DFT results

formula  system  method  remark  ionisation energy I from bulk Ev (mean of top and bottom faces) [eV]
a free-standing (112) film of 8 cation layers cut from tetragonal (P42/nmc) ZrO2  indexed on a 3.6 × 3.6 × 5.2 Å cell, bare  HSE06 on r2SCAN+rVV10 geometries  this method missed its lab check; it may have no barrier to the lower form; only metastable; the k-mesh can miss a band edge  6.90